DFT results

## monoclinic Cu4MnSi2S7 (space group C2, No. 5)
MACE-MPA-0 (machine-learned potential) results
E_form: -0.50 eV atom⁻¹

## tetragonal Mg6CdAl intermetallic (space group P4/mmm, No. 123)
HSE06 hybrid DFT results
E_form: -0.02 eV atom⁻¹

## orthorhombic uranium antimonide USb2 (space group Pnma, No. 62)
MACE-MPA-0 (machine-learned potential) results
E_form: -0.23 eV atom⁻¹
experiment: USb2 (P4/nmm): formation enthalpy -176 kJ/mol (298 K)

## orthorhombic InBSbAs (space group Pmm2, No. 25)
HSE06 hybrid DFT results
remark: doubtful: it includes the strain energy of another functional's geometry
E_form: 0.25 eV atom⁻¹